HSE06 + SOC gives hole carriers in ordered Hg0.5Zn0.5Te (space group Pmn2_1) a Seebeck coefficient at 600 K (doping 1e+18 per cm³) of 516 μV/K, a Seebeck coefficient at 600 K (doping 1e+19 per cm³) of 324 μV/K, a Seebeck coefficient at 600 K (doping 1e+20 per cm³) of 161 μV/K and a Seebeck coefficient at 600 K (doping 1e+21 per cm³) of 48 μV/K.
r²SCAN + SOC gives mobile electrons in brownmillerite-type dicalcium aluminate a Seebeck coefficient at 600 K (doping 1e+18 per cm³) of -492 μV/K, a Seebeck coefficient at 600 K (doping 1e+19 per cm³) of -297 μV/K and a Seebeck coefficient at 600 K (doping 1e+20 per cm³) of -124 μV/K.
r²SCAN + SOC gives hole carriers in CaBi2B4O10 (space group P-1) a Seebeck coefficient at 600 K (doping 1e+18 per cm³) of 736 μV/K, a Seebeck coefficient at 600 K (doping 1e+19 per cm³) of 538 μV/K, a Seebeck coefficient at 600 K (doping 1e+20 per cm³) of 338 μV/K and a Seebeck coefficient at 600 K (doping 1e+21 per cm³) of 130 μV/K.
HSE06 + SOC predicts that mobile electrons in SrAl2Sb2 (space group R-3m) has a Seebeck coefficient at 600 K (doping 1e+18 per cm³) of -142 μV/K, a Seebeck coefficient at 600 K (doping 1e+19 per cm³) of -362 μV/K, a Seebeck coefficient at 600 K (doping 1e+20 per cm³) of -199 μV/K and a Seebeck coefficient at 600 K (doping 1e+21 per cm³) of -60 μV/K.
HSE06 + SOC gives mobile electrons in Sr2Bi2O2S3 (space group C2/m) a Seebeck coefficient at 600 K (doping 1e+18 per cm³) of -629 μV/K, a Seebeck coefficient at 600 K (doping 1e+19 per cm³) of -431 μV/K, a Seebeck coefficient at 600 K (doping 1e+20 per cm³) of -239 μV/K and a Seebeck coefficient at 600 K (doping 1e+21 per cm³) of -63 μV/K.
r²SCAN + SOC gives hole carriers in Lu6WO12 (space group R-3) (remark: The holes are so heavy that they may hop rather than move in bands, which the calculation assumes) a Seebeck coefficient at 600 K (doping 1e+18 per cm³) of 805 μV/K, a Seebeck coefficient at 600 K (doping 1e+19 per cm³) of 607 μV/K, a Seebeck coefficient at 600 K (doping 1e+20 per cm³) of 408 μV/K and a Seebeck coefficient at 600 K (doping 1e+21 per cm³) of 209 μV/K.
HSE06 + SOC gives mobile electrons in strontium fluorapatite (Sr5(PO4)3F) (space group P6_3/m) a Seebeck coefficient at 600 K (doping 1e+18 per cm³) of -488 μV/K, a Seebeck coefficient at 600 K (doping 1e+19 per cm³) of -292 μV/K and a Seebeck coefficient at 600 K (doping 1e+20 per cm³) of -120 μV/K.
r²SCAN + SOC predicts that hole carriers in LuPt2B (space group P6_222) (remark: The undoped crystal's own electrons and holes change the coefficient by 10 μV/K or more up to 10²¹ per cm³ at 300 K, up to 10²¹ at 600 K and up to 10²¹ at 900 K, and the second set's often at heavier doping and lower temperature too. Those values, of which some even have their sign reversed, hang on the overlap, and on giving electrons and holes the same relaxation time. r2SCAN can close a real gap. HSE06 gives these bands no gap) has a Seebeck coefficient at 600 K (doping 1e+18 per cm³) of 5 μV/K, a Seebeck coefficient at 600 K (doping 1e+19 per cm³) of 5 μV/K, a Seebeck coefficient at 600 K (doping 1e+20 per cm³) of 10 μV/K and a Seebeck coefficient at 600 K (doping 1e+21 per cm³) of 33 μV/K.
r²SCAN + SOC gives hole carriers in BaGaAsO (space group P6_3mc) a Seebeck coefficient at 600 K (doping 1e+18 per cm³) of 539 μV/K, a Seebeck coefficient at 600 K (doping 1e+19 per cm³) of 346 μV/K, a Seebeck coefficient at 600 K (doping 1e+20 per cm³) of 188 μV/K and a Seebeck coefficient at 600 K (doping 1e+21 per cm³) of 77 μV/K.
r²SCAN + SOC gives hole carriers in beta-magnesium sulfate a Seebeck coefficient at 600 K (doping 1e+18 per cm³) of 768 μV/K, a Seebeck coefficient at 600 K (doping 1e+19 per cm³) of 570 μV/K, a Seebeck coefficient at 600 K (doping 1e+20 per cm³) of 372 μV/K and a Seebeck coefficient at 600 K (doping 1e+21 per cm³) of 176 μV/K.
HSE06 + SOC predicts that mobile electrons in ZrPtGe (space group Pnma) has a Seebeck coefficient at 600 K (doping 1e+18 per cm³) of -25 μV/K, a Seebeck coefficient at 600 K (doping 1e+19 per cm³) of -27 μV/K, a Seebeck coefficient at 600 K (doping 1e+20 per cm³) of -40 μV/K and a Seebeck coefficient at 600 K (doping 1e+21 per cm³) of -43 μV/K.
HSE06 + SOC gives mobile electrons in post-perovskite magnesium metagermanate (space group Cmcm) a Seebeck coefficient at 600 K (doping 1e+18 per cm³) of -434 μV/K, a Seebeck coefficient at 600 K (doping 1e+19 per cm³) of -241 μV/K and a Seebeck coefficient at 600 K (doping 1e+20 per cm³) of -86 μV/K.
r²SCAN + SOC predicts that electrons in pyrite-type PbO2 (space group Pa-3) (remark: The undoped crystal's own electrons and holes change the coefficient by 10 μV/K or more up to 10¹⁹ per cm³ at 300 K, up to 10²⁰ at 600 K and up to 10²⁰ at 900 K, and the second set's often at heavier doping and lower temperature too. Those values, of which some even have their sign reversed, hang on the overlap, and on giving electrons and holes the same relaxation time. r2SCAN can close a real gap. HSE06 gives these bands no gap) has a Seebeck coefficient at 600 K (doping 1e+18 per cm³) of -23 μV/K, a Seebeck coefficient at 600 K (doping 1e+19 per cm³) of -25 μV/K and a Seebeck coefficient at 600 K (doping 1e+20 per cm³) of -49 μV/K.
HSE06 + SOC predicts that hole carriers in As2Se2S (space group R3m) has a Seebeck coefficient at 600 K (doping 1e+18 per cm³) of 690 μV/K, a Seebeck coefficient at 600 K (doping 1e+19 per cm³) of 492 μV/K, a Seebeck coefficient at 600 K (doping 1e+20 per cm³) of 297 μV/K and a Seebeck coefficient at 600 K (doping 1e+21 per cm³) of 118 μV/K.
r²SCAN + SOC gives mobile electrons in Sc2P3N7 (space group P-42_1m) a Seebeck coefficient at 600 K (doping 1e+18 per cm³) of -615 μV/K, a Seebeck coefficient at 600 K (doping 1e+19 per cm³) of -418 μV/K, a Seebeck coefficient at 600 K (doping 1e+20 per cm³) of -226 μV/K and a Seebeck coefficient at 600 K (doping 1e+21 per cm³) of -75 μV/K.
r²SCAN + SOC gives mobile electrons in TlBS3 (space group P2_1/c) a Seebeck coefficient at 600 K (doping 1e+18 per cm³) of -629 μV/K, a Seebeck coefficient at 600 K (doping 1e+19 per cm³) of -431 μV/K, a Seebeck coefficient at 600 K (doping 1e+20 per cm³) of -242 μV/K and a Seebeck coefficient at 600 K (doping 1e+21 per cm³) of -91 μV/K.
HSE06 + SOC gives hole carriers in Mg2ZnSeS2 (space group Cmc2_1) a Seebeck coefficient at 600 K (doping 1e+18 per cm³) of 690 μV/K, a Seebeck coefficient at 600 K (doping 1e+19 per cm³) of 492 μV/K, a Seebeck coefficient at 600 K (doping 1e+20 per cm³) of 299 μV/K and a Seebeck coefficient at 600 K (doping 1e+21 per cm³) of 135 μV/K.
r²SCAN + SOC predicts that hole carriers in Y3BiO7 (space group P-1) has a Seebeck coefficient at 600 K (doping 1e+18 per cm³) of 765 μV/K, a Seebeck coefficient at 600 K (doping 1e+19 per cm³) of 567 μV/K, a Seebeck coefficient at 600 K (doping 1e+20 per cm³) of 369 μV/K and a Seebeck coefficient at 600 K (doping 1e+21 per cm³) of 176 μV/K.
HSE06 + SOC predicts that hole carriers in strontium zinc oxide (SrZnO2) (space group P3_121) has a Seebeck coefficient at 600 K (doping 1e+18 per cm³) of 836 μV/K, a Seebeck coefficient at 600 K (doping 1e+19 per cm³) of 638 μV/K, a Seebeck coefficient at 600 K (doping 1e+20 per cm³) of 440 μV/K and a Seebeck coefficient at 600 K (doping 1e+21 per cm³) of 245 μV/K.